DFT results

compound; symmetry; case; functional; mean atomic volume [Å^3/atom]
PdAl₂; Fm-3m; (110)-plane biaxial strain: -0.5%; r2SCAN-L; 17
chalcopyrite CdSnP2; I-42d; +1% biaxial strain in the (100) plane; DFT (r2SCAN); 26
Co₄PtNi₄; I4/mmm; -2.4% [100] uniaxial strain; EAM (force field); 11
Ca₃Ni₈In; R3m; pressurized to 5 GPa; DFT (r2SCAN); 14